Simulation summary

We ran RPBE//r2SCAN+rVV10 on the etch step (*N)2(*NH)Zr(NH2) + HF(g) → (*N)2(*NH)ZrF + NH3(g) (HF replacing NH2; Zr in place of the reacting Si atom; the site also has a dative bond to *NH) on β-Si₃N₄(0001) with NH₂ and NH coverages of 6.0 and 6.0 nm⁻² (lateral cell size: 1.50 nm²) (remark: not checked against measurements) and found that its reaction energy (from the separated reactants to the separated products) is -1.52 eV, its reaction energy (from the separated reactants to the adsorbed products, before desorption) is -1.58 eV and its desorption energy of the gaseous product is 0.06 eV.
When the gas-phase reaction SiF3(acac) → SiF3 + acac (acac: acetylacetonato) is calculated with a collision-limit estimate on PBE0-D3(BJ) (remark: not checked against measurements), the log10 of an upper bound on the high-pressure rate constant in s⁻¹ (200 °C) is -28.6, the log10 of an upper bound on the high-pressure rate constant in s⁻¹ (300 °C) is -20.0 and the log10 of an upper bound on the high-pressure rate constant in s⁻¹ (400 °C) is -14.0.
We ran scalar-relativistic r2SCAN on the Li + Ti system (two neutral atoms in free space) (lowest state found, a positive value means Ti is the positive end of the dipole) and found that its dipole moment (0.3 Å apart) is 0.25 D, its dipole moment (0.35 Å apart) is 0.25 D, its dipole moment (0.4 Å apart) is 0.26 D, its dipole moment (0.45 Å apart) is 0.26 D, its dipole moment (0.5 Å apart) is 0.28 D and its dipole moment (0.6 Å apart) is 2.84 D.
When O* on Rh(111) with 4.0 pre-adsorbed C* per nm² (periodic surface cell of 1.01 square nanometres) is calculated with optB88-vdW//rev-vdW-DF2 (remark: the same calculation in rev-vdW-DF2 missed its lab check on clean surfaces), the formation energy (against H2O(g) and H2(g)) is 0.49 eV and the change in adsorption energy from the clean surface (positive if weaker) is 0.33 eV.
When a Ga atom (with a share of the trapped electrons; neighbours O at 1.88, 1.93 and 1.95 Å; nearest metal Zn at 2.55 Å; 1.63 Å from the defect) at an O vacancy (charge 0; the missing O was bonded to 1 In, 1 Ga and 2 Zn; nearest metals Ga at 1.6 Å, Zn at 1.8 Å, In at 2.2 Å, Zn at 2.6 Å and Ga at 3.5 Å) in low-density a-InGaZnO₄ (ρ = 5.53 g/cm³) is calculated with LAK on r2SCAN geometries (remark: such values missed their lab check; a learned potential made the glass), the quadrupole coupling C_Q of ⁷¹Ga is -26.4 MHz and the field-gradient asymmetry η is 0.66.
When the gas-phase dissociative ionization e⁻ + RhCp(PH3) → RhCp⁺ + PH3 + 2 e⁻ is calculated with PBE0-D3(BJ)//ωB97X-D3(BJ) (remark: not checked against measurements; a ground state's spin is unsure), the thermochemical threshold energy at 0 K is 8.15 eV.
We ran r2SCAN+rVV10 on polar orthorhombic (Pca21) Hf0.5Zr0.5O2 with Al on 6.25% of the cation sites and compensating vacancies on 1.56% of the O sites ((001) film at 0% biaxial strain, one quasi-random Hf15Zr15Al2O63 cell, uniform polarization reversal with the polar and spacer layers swapping roles) and found that its mean travel of the anions relative to the cations is 0.450 Å and its effective charge of an anion over its travel is -1.96 e.
We ran HSE06 at r2SCAN's lattice on a substitutional gallium atom paired with a substitutional nitrogen atom in c-silicon (charge 0, C3v symmetry, local vibrational mode: the only one, 2-fold degenerate) and found that its harmonic wavenumber (64-site cell, one k-point) is 633 cm-1.
When C49 hafnium disilicide in Cmcm, no. 63 is calculated with HSE (remark: not checked against measurements), the ballistic conductance per area (across the (001) plane) is 0.409 ×10¹⁵ S/m², the ballistic conductance per area (across the (100) plane) is 0.358 ×10¹⁵ S/m², the ballistic conductance per area (across the (010) plane) is 0.217 ×10¹⁵ S/m², the ballistic conductance per area (across the (110) plane) is 0.353 ×10¹⁵ S/m², the ballistic conductance per area (across the (101) plane) is 0.379 ×10¹⁵ S/m² and the ballistic conductance per area (across the (011) plane) is 0.402 ×10¹⁵ S/m².
We ran HSE06 on r2SCAN geometries on an O atom (bonded to 2 Ga and 1 Zn; 3.21 Å from the defect) at interstitial H (charge -1; as a hydroxyl; nearest metals Ga at 2.5 Å, Ga at 2.5 Å, Zn at 2.5 Å, Zn at 2.6 Å and Zn at 2.8 Å) in a-Ga-Zn-O (cation ratio Ga:Zn = 1:1) (remark: such values missed their lab check; a learned potential made the glass; metals trap two of the electrons, and in HSE06 such forms are almost never as stable as charge +1) and found that its quadrupole coupling C_Q of ¹⁷O is 5.88 MHz.
When a freestanding ZrO₂ membrane with (112) faces and 8 cation layers, derived from the tetragonal P42/nmc polymorph (3 adsorbed H₂O per face per 37 Å² surface unit cell, indices based on a 3.6 × 3.6 × 5.2 Å unit cell) is calculated with r2SCAN+rVV10 (remark: not checked against measurements; it may have no barrier to the lower form; only metastable), the mean cation Bader charge in cation layer 1 (counted from the surface, mean of both faces) is 2.69 e, the mean cation Bader charge in cation layer 2 (counted from the surface, mean of both faces) is 2.69 e, the mean cation Bader charge in cation layer 3 (counted from the surface, mean of both faces) is 2.69 e and the mean cation Bader charge in cation layer 4 (counted from the surface, mean of both faces) is 2.68 e.
We ran r2SCAN+rVV10 on rescaled rev-vdW-DF2 geometries on Cl in place of one Ni atom 3.3 Å below the Ni/Si-terminated NiSi(010) surface (axes b < a < c) (remark: the same calculation in rev-vdW-DF2 missed its lab check on pure metals; metastable, as a structure with a displaced host atom lies lower) and found that its substitution energy (Cl taken from gaseous HCl minus ½ H2, Ni returned to ferromagnetic solid Ni) is 5.26 eV and its segregation energy (from the like site 5.0 Å deep, negative if this site is favored) is -0.33 eV.
We ran DFT-LDA on Ca-Ti co-doped wurtzite AlN with 16.7% Ca and 16.7% Ti on the cation sites ((0001) film, biaxial strain ε = +3%, one Al₃₂Ca₈Ti₈N₄₈ quasirandom cell, no domain walls) (remark: the same calculation in r2SCAN+rVV10 missed its lab check) and found that its piezoelectric constant d33,f of a clamped film (along its normal) is 15.79 pm/V.
When the reaction IrF* → Ir* + F* on Ir(211) precovered with 11.0 O per nm² (1.09 nm² cell) is calculated with RPBE//rev-vdW-DF2 (remark: the layer rearranges into a higher form than its reference, and a lower one may exist; an adsorbed state may be short-lived; the barrier may be too high, as the path starts above the reactants' lowest state; the search may have missed a lower arrangement of the layer), the reverse activation barrier from the separately adsorbed products is 0.72 eV.
When Si(OEt)4 adsorbed on TiN(111), with a full layer of O in the places of the next N, and H on one O in three (not dissociated, surface concentration 0.62E14 cm-2) is calculated with rev-vdW-DF2 (remark: not checked against measurements; an idealized termination), the adsorption energy (negative if bound) is -1.13 eV.
We ran r2SCAN ΔSCF on r2SCAN+rVV10 geometries on an O atom (bonded to O and 3 Mg of the surface) of reacted atomic O (turned into HO2 (with OH from the slab, on Mg)) on hydroxylated MgO(111), with 13.1 bridging OH per nm² (coverage 1.09 per nm²) (remark: other products may be lower; less sure, as electrons probably drifted into a level that the hole pulls down) and found that its core-level O 1s binding energy (from the vacuum level of the adsorbate-free surface, calibrated to one measured line) is 534.90 eV, its core-level O 1s binding-energy shift (relative to the substrate's own line) is 2.67 eV and its final-state (screening) part of the O 1s shift (relative to the substrate's own line) is 0.48 eV.
We ran rev-vdW-DF2 on the dissociation of adsorbed CH₃C(CH₂)(CH₃)NH₂ into adsorbed CH₃C(CH)(CH₃)NH₂ and H on Mo(110) (remark: not checked against measurements) and found that its reaction energy (each species adsorbed separately) is -0.63 eV.
We ran rev-vdW-DF2//r2SCAN+rVV10 on the reaction Ru(tmm)(CO)3 → C7H5O3Ru* + H* (by C-H scission; Ru(tmm)(CO)3 = tricarbonyl(trimethylenemethane)ruthenium) on amorphous WO3 with 4.1 OH per nm² (a model of tungsten's native oxide) (1.46 nm² cell) (remark: not checked against measurements; one patch of a glass that a learned potential made) and found that its reaction energy (from the separated reactants to the adsorbed products) is 0.88 eV.
We ran RPBE//rev-vdW-DF2 on the decomposition CO₂* → CO* + O* over Si-terminated PtSi(011), indexed with b < a < c (remark: not checked against measurements; the surface itself rearranges) and found that its reaction energy (each species adsorbed separately) is 0.22 eV.
We ran CCSD(T)//ωB97X-D3(BJ) on the electron-impact fragmentation of SnH₂(CO) gas into the anion SnH₂⁻ and the cation CO⁺ (remark: not checked against measurements) and found that its thermochemical threshold energy at 0 K is 13.21 eV.
We ran DD-r2SCAN + one-dimensional multiphonon theory with HSE06 coupling on Sn on Hf's site in monoclinic HfO2 in P21/c (net spin 0 μB at charge 0 and 1 μB at charge -1) (remark: one charge is never the lowest (negative U); from an extrapolated curve; near or past the s-wave limit, so it only shows fast capture; such values missed their lab check badly, and real capture can be far faster) and found that its direct multiphonon capture cross-section at 300 K (electron capture at charge 0) is 7.9e-14 cm².
We ran HSE on a substitutional fluorine impurity at the oxygen site paired with a substitutional silicon impurity at the lanthanum site in hexagonal lanthanum oxide in P3̄m1, no. 164 (most stable geometry for each charge state) (remark: not checked against measurements) and found that its change in formation energy at a hydrostatic volume change of -1.5% (charge +2, Fermi level at the valence band top) is 2 meV, its change in formation energy at a hydrostatic volume change of +1.5% (charge +2, Fermi level at the valence band top) is -23 meV, its change in formation energy at -2% biaxial strain in the (001) plane (charge +2, Fermi level at the valence band top) is -474 meV, its change in formation energy at +2% biaxial strain in the (001) plane (charge +2, Fermi level at the valence band top) is 456 meV, its change in formation energy at -1% strain under uniaxial stress along [100] in the most favourable orientation (charge +2, Fermi level at the valence band top) is 4 meV and its change in formation energy at +1% strain under uniaxial stress along [100] in the most favourable orientation (charge +2, Fermi level at the valence band top) is 24 meV.
We ran r2SCAN ΔSCF on r2SCAN+rVV10 geometries on a Cl atom (in ClH2Si; bonded to Si, and to Ga of the surface) of reacted SiH2Cl2 (split into ClH2Si (on Ga and N) and Cl (on Ga)) on clean (101̄0)-oriented GaN surface (adsorbate coverage of 1.01 per nm²) (remark: not checked against measurements; other products may be lower) and found that its core-level Cl 2p3/2 binding-energy shift (relative to Cl bonded to Si in gaseous SiH2Cl2) is -1.33 eV, its initial-state part of the Cl 2p3/2 shift (relative to Cl bonded to Si in gaseous SiH2Cl2) is 0.58 eV and its final-state (screening) part of the Cl 2p3/2 shift (relative to Cl bonded to Si in gaseous SiH2Cl2) is -1.91 eV.
We ran HSE06 on r2SCAN geometries on a metal with a share of the trapped electrons at an O vacancy (charge 0) in In-Ga-Zn oxide (amorphous, 2:1:2 metal atomic ratio) (remark: such values missed their lab check, which had only other elements; a learned potential made the glass; some sites may ionize in a larger cell) and found that its size of the quadrupole coupling C_Q of ¹¹⁵In (mean over 12 sites where that is In) is 221 MHz, its size of the quadrupole coupling C_Q of ¹¹⁵In (lowest of 12 sites where that is In) is 68 MHz, its size of the quadrupole coupling C_Q of ¹¹⁵In (highest of 12 sites where that is In) is 394 MHz, its scatter (1σ) of the size of the quadrupole coupling C_Q of ¹¹⁵In (over 12 sites where that is In) is 110 MHz, its size of the quadrupole coupling C_Q of ¹¹⁵In (mean over the 7 sites where it's bonded to 4 O) is 211 MHz and its size of the quadrupole coupling C_Q of ¹¹⁵In (mean over the 3 sites where it's bonded to 5 O) is 152 MHz.
When the (5 4 -1) surface of RuAl in Pm-3m (unreconstructed, vicinal to (110)) is calculated with RPBE on rescaled PBEsol geometries (remark: not checked against measurements), the work function is 4.52 eV.
When Bi replacing Ti at the I2 fault, (0001) plane, in titanium in P6₃/mmc, no. 194 is calculated with r²SCAN (remark: not checked against measurements), the segregation energy (on the site nearest the fault plane, negative if bound) is -0.570 eV.
We ran HSE on Hf_Mo–V_S complex in free-standing monolayer 2H-MoS₂ (remark: a lower bound, as the guest's own compounds aren't counted; not checked against measurements) and found that its formation energy when neutral (Mo-rich, with Hf from hcp Hf) is 0.99 eV and its formation energy when neutral (S-rich, with Hf from hcp Hf) is -0.47 eV.
When the etch step *Al + *OH + HBr(g) → *Al-Br + H2O(g) (HBr turning OH into H2O; once the site has reacted with 1 HBr) on bare α-Al2O3(0001) (1.37 nm² cell) is calculated with RPBE//r2SCAN+rVV10 (remark: not checked against measurements; the barrier may be largely the molecule's release from another site), the activation barrier (from the adsorbed state) is 0.56 eV, the transition-state energy (relative to the separated reactants) is 0.08 eV, the reverse barrier (from the adsorbed products) is 0.86 eV and the overall barrier (largest rise from any state to a later one, desorption included) is 0.64 eV.
We ran HSE on a substitutional titanium impurity at the silicon site paired with a carbon-site vacancy in 4H-silicon carbide in P6₃mc, no. 186 (4H polytype, charge +1, spin 1/2, on the hexagonal site of C and the quasi-cubic site of Si, about Cs symmetry, nucleus: Si with 4 C at 1.89 to 1.91 Å, 3.37 Å from the atom with the most spin) (remark: the isotropic part lacks core polarization) and found that its isotropic ²⁹Si hyperfine coupling a is -13.7 MHz and its axial ²⁹Si hyperfine coupling b (A∥ = a + 2b) is -0.78 MHz.
When a freestanding 1.81-nm-thick (110)-oriented thin film of molybdenum disilicide in I4/mmm, no. 139 (thickness: 8 atomic layers, top-side adsorbate: ordered N at 5.6 atoms/nm², temperature: 300 K, transport direction: [11̄1̄], partitioning: atomic-sphere projection) is calculated with r²SCAN, the share of the ballistic conductance (on the adsorbed N) is 3.5 %, the share of the ballistic conductance (layer 1 from the top, Mo/Si) is 19.0 %, the share of the ballistic conductance (layer 2 from the top, Mo/Si) is 5.7 %, the share of the ballistic conductance (layer 3 from the top, Mo/Si) is 4.7 %, the share of the ballistic conductance (layer 4 from the top, Mo/Si) is 5.1 % and the share of the ballistic conductance (layer 5 from the top, Mo/Si) is 5.8 %.
We ran PBEsol (partly with r2SCAN force constants) + T-matrix and Boltzmann transport on a substitutional tantalum impurity at the aluminum site in wurtzite aluminum nitride in P6₃mc, no. 186 (+2 charge state, 1 × 10²⁰ defects per cm³, excluding phonon scattering by free carriers) (remark: the same calculation in r2SCAN missed its lab check on dopants that give free carriers; the defect's scattering is probably a little low) and found that its mean phonon-defect scattering rate from the force-constant change alone (2 THz) is 0.49 ns⁻¹, its mean phonon-defect scattering rate from the force-constant change alone (3 THz) is 2.7 ns⁻¹, its mean phonon-defect scattering rate from the force-constant change alone (4 THz) is 8.8 ns⁻¹, its mean phonon-defect scattering rate from the force-constant change alone (6 THz) is 51 ns⁻¹, its mean phonon-defect scattering rate from the force-constant change alone (8 THz) is 47 ns⁻¹ and its mean phonon-defect scattering rate from the force-constant change alone (12 THz) is 60 ns⁻¹.
When the reaction Si-N + HF → Si-F + H-N of one molecule with one Si-N bond in amorphous SiOCN with 11% H (modelled as Si40O40N18C10H14) (mean over 2 typical bonds) is calculated with r2SCAN on r2SCAN+rVV10 geometries (remark: barely checked against measurements; the glass is a bond-switching model; probably about 0.2 eV too low, to judge by coupled cluster on molecules; the molecule may have easier ways to react; at some sites the attacked bond doesn't fully break), the transition-state energy (relative to the free gas and the empty glass) is 1.29 eV and the activation barrier (from the molecule's lowest state beside the bond) is 1.52 eV.